With diffusion Monte Carlo on cohesion (with LDA's fixed nodes, against r2SCAN), we obtain for calcium carbide (CaC2) (space group #139) a correction by diffusion Monte Carlo to the cohesive energy of -0.05 eV per atom.